DFT results

- orthorhombic Fe-Cu-Pt-Pd compound FeCuPt₃Pd₄ (Fmm2): DFT (r2SCAN) avg. distance from Cu to its 12 NNs 2.710 Å
- orthorhombic Mo-Cu-Ru-Ni compound MoCu₂Ru₂Ni₃ (Pmm2): DFT (r2SCAN) avg. distance from Cu to its 12 NNs 2.587 Å
- monoclinic Fe-Pd-Cu-Ag compound Fe₂Pd₆CuAg (Cm): DFT-PBEsol avg. distance from Cu to its 12 NNs 2.682 Å, avg. distance from Ag to its 12 NNs 2.746 Å
- triclinic Ti₃Rh₃Pt₃Cu₂Pd (P-1): DFT (r2SCAN) avg. distance from Cu to its 12 NNs 2.707 Å
- Au3Zn2Cu6 (C2/m): DFT (r2SCAN) avg. distance from Cu to its 12 NNs 2.674 Å, avg. distance from Zn to its 12 NNs 2.677 Å